According to r2SCAN+rVV10, Sc2SeTe2 (No. 2) has a heat of formation of -1.60 eV per atom. According to r2SCAN meta-GGA, AlMnORuZr3(110) surface (No. 216) has an E_surf of 1.96 J m⁻². According to r2SCAN meta-GGA, GeSc2 (No. 51) has a heat of formation of -0.78 eV per atom. At the r2SCAN meta-GGA level, N2TiY2 (No. 139) (remark: the magnetic order is undecided) shows a largest site-resolved magnetic moment of 0.04 μB, a saturation magnetization of 0.03 T and a spin polarization ratio at the Fermi energy (absolute value) of 32 %. At the r2SCAN+rVV10 level, CrK2Se3 (No. 15) shows a bulk modulus of 27 GPa. At the r2SCAN+U level, MgMnO4Sc (No. 166) shows a theoretical minimum direct band gap of 1.62 eV. According to GGA-PBEsol, Co2Hf3Pd13Sn2 (No. 12) (remark: the magnetic order is undecided) has a largest site-resolved magnetic moment of 0.96 μB, a saturation magnetization of 0.06 T, a spin polarization ratio at the Fermi energy (absolute value) of 65 % and an energy of the lowest non-ferromagnetic order relative to the ferromagnetic state of 3 meV per magnetic atom. According to r2SCAN+rVV10, Bi2FeTe5 (No. 1) has a calculated density of 6.87 g/cm3, a ΔE vs. competing phases of 42 meV per atom and a cohesion energy of 2.98 eV per atom. At the r2SCAN meta-GGA level, the (121) surface of CaSnO3 (Pnma) shows an E_surf of 1.45 J m⁻². At the r2SCAN meta-GGA level, Mn8Si (No. 148) shows a heat of formation of -0.05 eV per atom. At the r2SCAN meta-GGA level, NiAs-type AsTi (No. 194) shows a volume of 17.6 Å^3/atom. At the r2SCAN meta-GGA level, Ba2Mn4O11Sm2 (No. 72) shows a heat of formation of -2.82 eV per atom. At the r2SCAN+rVV10 level, InPS2Si (No. 194) shows a calculated density of 3.97 g/cm3, a ΔE vs. competing phases of 300 meV per atom, a cohesion energy of 3.73 eV per atom and an electronic DOS g(EF) of 0.24 per eV per atom. At the GGA-PBEsol level, the (111) surface of Heusler Co2TiSn (Fm-3m) shows an E_surf of 2.33 J m⁻². According to r2SCAN meta-GGA, Cu2MgS5Y2 (No. 63) has a calculated density of 3.93 g/cm3, a ΔE vs. competing phases of 26 meV per atom and a cohesion energy of 4.84 eV per atom. According to r2SCAN+rVV10, La5PSb4 (No. 160) has a calculated density of 6.05 g/cm3, a ΔE vs. competing phases of 21 meV per atom, a cohesion energy of 5.15 eV per atom and an electronic DOS g(EF) of 0.06 per eV per atom. According to r2SCAN meta-GGA, Al2Li3MnNbO7 (No. 7) has a rigidity modulus of 97 GPa and a tensile modulus of 240 GPa. At the r2SCAN+rVV10 level, NbS5W (No. 6) shows a calculated density of 5.32 g/cm3, a ΔE vs. competing phases of 39 meV per atom, a cohesion energy of 5.27 eV per atom and an electronic DOS g(EF) of 0.07 per eV per atom. At the r2SCAN meta-GGA level, Fe5O15Ta3 (No. 15) shows a theoretical VBM–CBM gap of 1.47 eV. At the r2SCAN meta-GGA level, Ni2AlZr2N5 (I4/mmm) shows a volume of 10.3 Å^3/atom. At the r2SCAN meta-GGA level, Ba3Mo2O12SrTa2 (No. 224) shows a largest site-resolved magnetic moment of 1.49 μB, a saturation magnetization of 0.00 T and an energy of the lowest non-ferromagnetic order relative to the ferromagnetic state of -135 meV per magnetic atom. According to r2SCAN meta-GGA, AuIrO4 (No. 84) (remark: the magnetic order is undecided) has a largest site-resolved magnetic moment of 0.28 μB, a saturation magnetization of 0.11 T, a spin polarization ratio at the Fermi energy (absolute value) of 22 % and an energy of the lowest non-ferromagnetic order relative to the ferromagnetic state of 3 meV per magnetic atom. According to GGA-PBEsol, HfN4O4Sc7 (No. 123) has a total magnetic moment per atom of 0.00 μB per atom. According to revTPSS, AlFe8Hf2Ta (No. 115) has a heat of formation of -0.30 eV per atom. At the r2SCAN meta-GGA level, I2Sr (No. 61) shows a calculated density of 4.43 g/cm3, a ΔE vs. competing phases of 9 meV per atom and a cohesion energy of 3.38 eV per atom. Experimentally, I2Sr (Pbca) has a density of 4549 kg/m³ (298 K) and a cohesive energy of 3.23 eV per atom (heats of formation). According to r2SCAN meta-GGA, N4TaTbTi (No. 36) (remark: 4f moments left out) has a total magnetic moment per atom of 0.00 μB per atom. At the r2SCAN+rVV10 level, GaNiS4Sb (No. 61) shows a heat of formation of -0.52 eV per atom. At the r2SCAN meta-GGA level, Fe6Ir3Ni(10-14) surface (No. 160) shows an E_surf of 2.40 J m⁻². At the r2SCAN meta-GGA level, Al4CuGeMn4(120) surface (No. 83) shows an E_surf of 1.44 J m⁻². According to r2SCAN meta-GGA, Cs2SrSnI6 (P21/c) has a heat of formation of -1.48 eV per atom. According to r2SCAN+U+rVV10, Co2ClF3 (C2/m) has a largest site-resolved magnetic moment of 2.63 μB, a saturation magnetization of 0.00 T and an energy of the lowest non-ferromagnetic order relative to the ferromagnetic state of -7 meV per magnetic atom. According to r2SCAN with spin-orbit coupling in second variation, YFe3 (R-3m) has a r2SCAN m_orb at the site with the largest local moment of 0.036 μB.